Simulation summary

Task: estimate the EAM (force field) result for Ag5Pt [Pmmm, no. 47].
Answer: V/N 16.3 Å3/atom

Q: What does GGA-PBEsol give for SrSn4Se5 [Immm, no. 71] (-2% axial strain in the [010] direction)?
A: The V/N is 26.7 Å3/atom.